DFT results

Compound; Method; Remark; Substitutional Re energy relative to the most stable Re site there [eV]; Substitutional rhenium–ruthenium vacancy pair energy relative to the most stable rhenium state there [eV]
Re diffusion in bulk Ru; PBEsol; the same calculation in r2SCAN missed its lab check; 0.00; 3.06